{"formula": "La₄ON₂", "sg": "R-3m, rhombohedral", "xc": "r2SCAN+rVV10", "remark": "the magnetic order is undecided", "maximum on-site magnetic moment [μ_B]": 0.10, "saturation magnetization [T]": 0.07, "abs(P(E_F)) [%]": 25}
{"formula": "Co₈AlO₄(PO₄)₃F₄", "sg": "P1, triclinic", "xc": "r2SCAN+U", "maximum on-site magnetic moment [μ_B]": 2.94, "saturation magnetization [T]": 0.00, "energetic preference for ferromagnetism over the lowest-lying alternative ordering [meV per magnetic atom]": -23}
{"formula": "La₆GeSb₂", "sg": "Amm2, orthorhombic", "xc": "r2SCAN+rVV10", "maximum on-site magnetic moment [μ_B]": 0.29, "saturation magnetization [T]": 0.08, "abs(P(E_F)) [%]": 7}
{"formula": "AgGa24B7N32", "sg": "P1", "xc": "r2SCANh", "remark": "the magnetic order is undecided", "maximum on-site magnetic moment [μ_B]": 0.43, "saturation magnetization [T]": 0.04}
{"formula": "Zn2MnO4", "sg": "Pbam", "xc": "DFT-r2SCAN", "maximum on-site magnetic moment [μ_B]": 2.53, "saturation magnetization [T]": 0.00, "energetic preference for ferromagnetism over the lowest-lying alternative ordering [meV per magnetic atom]": -2}
{"formula": "Mg₂₄Zn₄Ni₃GeO₃₂", "sg": "I4/mmm, tetragonal", "xc": "r2SCAN+U", "remark": "the magnetic order is undecided", "maximum on-site magnetic moment [μ_B]": 1.65, "saturation magnetization [T]": 0.04, "energetic preference for ferromagnetism over the lowest-lying alternative ordering [meV per magnetic atom]": -61}
{"formula": "LiOs₂O₆", "sg": "P321, trigonal", "xc": "DFT-r2SCAN", "maximum on-site magnetic moment [μ_B]": 0.39, "saturation magnetization [T]": 0.00, "abs(P(E_F)) [%]": 0.00, "energetic preference for ferromagnetism over the lowest-lying alternative ordering [meV per magnetic atom]": -5}
{"formula": "FeRh5Ga4", "sg": "P4/mmm", "xc": "r2SCAN+rVV10", "maximum on-site magnetic moment [μ_B]": 3.39, "saturation magnetization [T]": 0.00, "abs(P(E_F)) [%]": 0.00, "energetic preference for ferromagnetism over the lowest-lying alternative ordering [meV per magnetic atom]": -12}
{"formula": "G-phase Sc₆Ni₁₆Ge₇", "xc": "DFT-r2SCAN", "remark": "the magnetic order is undecided", "maximum on-site magnetic moment [μ_B]": 0.04, "saturation magnetization [T]": 0.03, "abs(P(E_F)) [%]": 1, "energetic preference for ferromagnetism over the lowest-lying alternative ordering [meV per magnetic atom]": 3}
{"formula": "HfW₄O₁₂", "sg": "I4/mmm, tetragonal", "xc": "r2SCAN+U", "maximum on-site magnetic moment [μ_B]": 0.41, "saturation magnetization [T]": 0.00, "energetic preference for ferromagnetism over the lowest-lying alternative ordering [meV per magnetic atom]": -33}
{"formula": "Ti₂VTe₄", "sg": "C2/m, monoclinic", "xc": "DFT-r2SCAN", "maximum on-site magnetic moment [μ_B]": 2.42, "saturation magnetization [T]": 0.07, "abs(P(E_F)) [%]": 93}
{"formula": "CaNiC", "sg": "P4₂/mmc, tetragonal", "xc": "DFT-r2SCAN", "maximum on-site magnetic moment [μ_B]": 0.46, "saturation magnetization [T]": 0.00, "energetic preference for ferromagnetism over the lowest-lying alternative ordering [meV per magnetic atom]": -12.6}
{"formula": "Hf2Mn", "sg": "I4/mcm", "xc": "r2SCAN+rVV10", "maximum on-site magnetic moment [μ_B]": 2.92, "saturation magnetization [T]": 0.00, "abs(P(E_F)) [%]": 0.00, "energetic preference for ferromagnetism over the lowest-lying alternative ordering [meV per magnetic atom]": -77.9}
{"formula": "CrZr₃S₈", "sg": "R-3m, rhombohedral", "xc": "r2SCAN+rVV10", "remark": "the magnetic order is undecided", "maximum on-site magnetic moment [μ_B]": 2.62, "saturation magnetization [T]": 0.11, "abs(P(E_F)) [%]": 63, "energetic preference for ferromagnetism over the lowest-lying alternative ordering [meV per magnetic atom]": 0.0}
{"formula": "CaGdAlO4", "sg": "I4mm", "xc": "DFT-r2SCAN", "maximum on-site magnetic moment [μ_B]": 6.85, "saturation magnetization [T]": 0.00, "energetic preference for ferromagnetism over the lowest-lying alternative ordering [meV per magnetic atom]": -1}
{"formula": "CaMnSnO₄", "sg": "Pmc2₁, orthorhombic", "xc": "r2SCAN+U", "maximum on-site magnetic moment [μ_B]": 4.21, "saturation magnetization [T]": 0.00, "energetic preference for ferromagnetism over the lowest-lying alternative ordering [meV per magnetic atom]": -15}